Computed values

ωB97M-V//r2SCAN+rVV10 run on SiH(NMe2)3 adsorbed on Si(100)-(2×1), with one F on each dimer atom, 0.85 intact molecules per nm² (remark: not checked against measurements) finished: adsorption energy (negative if bound) = -0.59 eV
optB88-vdW//rev-vdW-DF2 run on CH3 adsorbed on Al/Cu-terminated η2-CuAl(001) (axes b < c < a) (remark: the same calculation in rev-vdW-DF2 missed its lab check) finished: adsorption energy E_ads (negative = bound) = -2.50 eV, energy of formation from CH4(g) and H2(g) = -0.08 eV
RPBE//rev-vdW-DF2 run on HI on Cl/Ir(111) at an Cl precoverage of 7.8 atoms/nm², simulation cell of 1.03 nm² in the surface plane (remark: the same calculation in rev-vdW-DF2 missed its lab check on clean surfaces; the layer rearranges into a higher form than its reference, and a lower one may exist; the search may have missed a lower arrangement of the layer) finished: adsorption energy E_ads (negative = bound) = 0.60 eV
RPBE-D3//r2SCAN+rVV10 run on XeF2 adsorbed on bare bixbyite Y2O3(111), coverage 0.52 per nm², intact (remark: not checked against measurements; at best metastable, as a reacted form is lower in r2SCAN+rVV10) finished: adsorption energy (negative if bound) = -0.31 eV
RPBE//rev-vdW-DF2 run on HCOOH on CH2CHCH2-precovered Rh(111) (3.0 CH2CHCH2/nm²), simulation cell of 1.01 nm² in the surface plane (remark: the same calculation in rev-vdW-DF2 missed its lab check on clean surfaces) finished: adsorption energy E_ads (negative = bound) = 0.36 eV
RPBE-D3//r2SCAN+rVV10 run on WCl5/bixbyite-In2O3(111) (clean surface), 0.56 intact molecules per nm² (remark: not checked against measurements; the gap nearly closes, so it's sensitive to the cell and method; at best metastable, as a reacted form is lower in r2SCAN+rVV10) finished: adsorption energy (negative if bound) = -2.55 eV
r2SCAN+rVV10//rev-vdW-DF2 run on Co(CH2CHCH2)(CO)3 on the Co/Si-terminated (100) surface of CoSi at an initial Cl coverage of 6.4 atoms nm⁻², simulation cell of 1.56 nm² in the surface plane (remark: the same calculation in rev-vdW-DF2 missed its lab check on clean surfaces; the surface itself rearranges; the energy of spin polarization is rev-vdW-DF2's; the layer rearranges into a higher form than its reference, and a lower one may exist; the slab's lower magnetic state isn't used) finished: adsorption energy E_ads (negative = bound) = -0.88 eV
r2SCAN+rVV10//rev-vdW-DF2 run on Mo(PhEt)2 adsorbed on Mo(321) precovered with 7.8 H per nm², 1.67 nm² cell, PhEt: ethylbenzene (remark: the same calculation in rev-vdW-DF2 missed its lab check on clean surfaces; an adsorbate's ring lies on the surface, and has nearly left its metal) finished: adsorption energy E_ads (negative = bound) = -5.50 eV, change in E_ads with respect to the pristine surface (positive = less strongly bound) = 0.88 eV
r2SCAN+rVV10//rev-vdW-DF2 run on Ni(dmap)2 adsorbed on Al-terminated NiAl(100), dmap: 1-dimethylamino-2-propoxide (remark: the same calculation in rev-vdW-DF2 missed its lab check; a bond is so stretched that an adsorbate may be little more than its pieces) finished: adsorption energy E_ads (negative = bound) = -5.92 eV, formation energy w.r.t. Ni(s) + CH4(g) + H2O(g) + NH3(g) + H2(g) = 4.90 eV
r2SCAN+rVV10//rev-vdW-DF2 run on AlH(CH3)2 adsorbed on Al-terminated θ-CuAl2(001) precovered with 2.2 hexafluoroacetylacetonate groups per square nanometre, 1.83 nm² cell, hfac: hexafluoroacetylacetonate (remark: the same calculation in rev-vdW-DF2 missed its lab check on clean surfaces; the layer rearranges into a lower form than its reference; the search may have missed a lower arrangement of the layer) finished: adsorption energy E_ads (negative = bound) = -1.78 eV
rev-vdW-DF2 run on HI adsorbed on Ru(0001) precovered with 2.9 PF3 per nm², 1.02 nm² cell (remark: this method missed its lab check on clean surfaces) finished: adsorption energy E_ads (negative = bound) = -1.02 eV
optB88-vdW//rev-vdW-DF2 run on CH2CHNCCH2 on the Co/Si-terminated (110) surface of CoSi2 (remark: the same calculation in rev-vdW-DF2 missed its lab check; the surface itself rearranges) finished: adsorption energy E_ads (negative = bound) = -2.98 eV, ΔE_form with CH4, NH3 and H2 gases as the energy reference = 3.96 eV
RPBE-D3//r2SCAN+rVV10 run on CO adsorbed on bare 4H-SiC(11-20), coverage 0.93 per nm², intact (remark: the same calculation in r2SCAN+rVV10 missed its lab check) finished: adsorption energy (negative if bound) = -0.92 eV
r2SCAN+rVV10 run on Mo(CO)6 adsorbed on amorphous HfO2 with 6.7 F per nm², 0.84 intact molecules per nm² (remark: not checked against measurements; one small patch, and a learned potential made the glass; the surface is metastable, as it has a lower form) finished: adsorption energy (negative if bound) = -0.98 eV
RPBE-D3//r2SCAN+rVV10 run on PH3 adsorbed on bare monoclinic WO3(001), coverage 0.92 per nm², intact (remark: not checked against measurements) finished: adsorption energy (negative if bound) = -0.65 eV
RPBE//rev-vdW-DF2 run on CO on the Si-terminated RhSi(011) surface (MnP type, axes b < a < c) with a precoverage of 3.8 Cl per nm², simulation cell of 1.58 nm² in the surface plane (remark: the same calculation in rev-vdW-DF2 missed its lab check on clean surfaces) finished: adsorption energy E_ads (negative = bound) = -0.85 eV, change in E_ads with respect to the pristine surface (positive = less strongly bound) = -0.04 eV
RPBE-D3//r2SCAN+rVV10 run on SiH3(NMe2) adsorbed on Ge(111), with one Cl on each top Ge atom, coverage 0.80 per nm², intact (remark: not checked against measurements) finished: adsorption energy (negative if bound) = -0.35 eV
rev-vdW-DF2//r2SCAN+rVV10 run on trimethylgallium adsorbed on clean GaP(110), 0.80 intact molecules per nm² (remark: the same calculation in r2SCAN+rVV10 missed its lab check; at best metastable, as a reacted form is lower in r2SCAN+rVV10) finished: adsorption energy (negative if bound) = -0.91 eV
RPBE-D3//r2SCAN+rVV10 run on CO on the (0001) face of α-quartz SiO2 with 9.7 F per nm², 0.70 intact molecules per nm² (remark: not checked against measurements) finished: adsorption energy (negative if bound) = -0.12 eV
rev-vdW-DF2 run on Al(N(CH3)2)2Cl/Al-terminated D0₂₃-ZrAl3(110) (remark: this method missed its lab check) finished: adsorption energy E_ads (negative = bound) = -3.01 eV, formation energy w.r.t. Al(s) + CH4(g) + NH3(g) + HCl(g) + H2(g) = -0.82 eV
HSE06-D3//r2SCAN+rVV10 run on atomic N adsorbate on a bare amorphous Al2O3 slab, at an adsorbate coverage of 0.90 per square nanometre (remark: not checked against measurements; one small patch, and a learned potential made the glass) finished: adsorption energy (negative if bound) = -1.26 eV, adsorption energy referenced to half a gas-phase N2 molecule = 3.64 eV
RPBE-D3//r2SCAN+rVV10 run on hexafluoroacetylacetone (enol) adsorbed on fluorinated rutile SnO2(110), with 4.7 terminal F and 4.7 bridging F per nm², 0.78 intact molecules per nm² (remark: not checked against measurements; the gap nearly closes, so it's sensitive to the cell and method; depends on the slab's thickness) finished: adsorption energy (negative if bound) = -0.37 eV
rev-vdW-DF2 run on NbCl5* on NbSi2(10-12) (Si-terminated) with 16.9 Nb per nm² pre-adsorbed, simulation cell of 1.53 nm² in the surface plane (remark: this method missed its lab check on clean surfaces; the surface itself rearranges; the layer rearranges into a lower form than its reference; an adsorbed state may be short-lived; it may split as it lands; the layer is metastable) finished: adsorption energy E_ads (negative = bound) = -6.78 eV
optB88-vdW//rev-vdW-DF2 run on NiCp(NO) adsorbed on Ni-terminated δ-Ni2Si(100) (axes b < a < c) precovered with 7.6 H per nm², simulation cell of 1.05 nm² in the surface plane (remark: the same calculation in rev-vdW-DF2 missed its lab check on clean surfaces; the layer rearranges into a higher form than its reference, and a lower one may exist) finished: adsorption energy E_ads (negative = bound) = -2.41 eV
RPBE//rev-vdW-DF2 run on CH3 on the Al/Sc-terminated (111) surface of Al3Sc at an initial I coverage of 5.2 atoms nm⁻², simulation cell of 1.16 nm² in the surface plane (remark: the same calculation in rev-vdW-DF2 missed its lab check on clean surfaces) finished: adsorption energy E_ads (negative = bound) = -1.24 eV, change in E_ads with respect to the pristine surface (positive = less strongly bound) = 0.42 eV
RPBE//rev-vdW-DF2 run on AlH(CH3)2* on Al3Ti(110) (Al-terminated) with 10.0 Cl per nm² pre-adsorbed, simulation cell of 1.4 nm² in the surface plane (remark: the same calculation in rev-vdW-DF2 missed its lab check on clean surfaces; the surface itself rearranges; an adsorbed state may be short-lived; the layer has a lower arrangement that the search missed; may include a further rebuilding of the surface) finished: adsorption energy E_ads (negative = bound) = -0.43 eV
RPBE run on CO(ads) on clean Ag(111), 0.87 intact molecules per nm² (remark: the same calculation in r2SCAN+rVV10 missed its lab check) finished: adsorption energy (negative if bound) = 0.04 eV
RPBE-D3//r2SCAN+rVV10 run on SiHMe3 adsorbed on fluorinated wurtzite ZnO(10-10), with 11.9 F per nm², 0.75 intact molecules per nm² (remark: not checked against measurements; the surface is metastable, as it has a lower form) finished: adsorption energy (negative if bound) = -0.56 eV
rev-vdW-DF2 run on Si3H8 on the Si-terminated (111) facet of TiSi2 (C54 structure) after preadsorption of 4.4 CH3CH(CH3)O per nm², simulation cell of 1.36 nm² in the surface plane (remark: this method missed its lab check on clean surfaces; the surface itself rearranges; the layer rearranges into a lower form than its reference; an adsorbed state may be short-lived; it may split as it lands; the search may have missed a lower arrangement of the layer) finished: adsorption energy E_ads (negative = bound) = -0.34 eV
optB88-vdW//rev-vdW-DF2 run on atom of iodine bound to the silicon-terminated (110) face of Mo3Si already covered with 3.0 CO units per square nanometer, simulation cell of 1.35 nm² in the surface plane (remark: the same calculation in rev-vdW-DF2 missed its lab check on clean surfaces) finished: adsorption energy E_ads (negative = bound) = -2.62 eV, change in E_ads with respect to the pristine surface (positive = less strongly bound) = -0.07 eV